Computed values

Compound	Symmetry	System	Method	Remark	Result	experiment
YAgO	P4/nmm	-	GGA-PBEsol	-	mean density of states in a window of roughly ±0.2 eV centred on E_F 0.136 states/eV per atom; G_VRH 30.57 GPa; Hill-averaged Young's modulus 81.18 GPa; second-order elastic constant C11 133.2 GPa; second-order elastic constant C12 75.76 GPa; second-order elastic constant C13 45.53 GPa	-
HfTa2W3C6	P4/mmm	on the lattice of HfTa2Nb3C6	optPBE-vdW	-	mean density of states in a window of roughly ±0.4 eV centred on E_F 0.433 states/eV per atom	-
TaGaSCl4	C2	-	r²SCAN+rVV10	-	formation energy from the elements -1.28 eV per atom	-
IrRh2Ga3	P4/mmm	-	GGA-PBEsol	-	product of resistivity and electron mean free path in the ab plane 16.14 10⁻¹⁶ Ω m²; product of resistivity and electron mean free path along the c direction 19.29 10⁻¹⁶ Ω m²; isotropic Poisson ratio (VRH) 0.360; isotropic aggregate V_P 5.028 km s⁻¹; polycrystalline transverse sound velocity 2.354 km s⁻¹; Debye temperature from elastic wave velocities 331.1 K	-
Pd2AuZn3	P4/mmm	-	rSCAN	doubtful: it relaxed to a cell whose proportions differ from the given one's by over 8%	formation energy from the elements -0.46 eV per atom	-
MoPt	Pmma	-0.8% biaxial strain in the (010) plane	SevenNet-l3i5 (machine-learned potential)	-	atomic volume 15.3 Å³/atom	-
molybdenum(VI) oxide (MoO3)	P-421m	-	HSE	-	calculated E_g 2.49 eV	MoO3 (Pnma): optical gap = 3.05 eV (direct edge, optical spectra)
MgBe4S2Se3	Imm2	-	HSE	-	calculated E_g 3.45 eV	-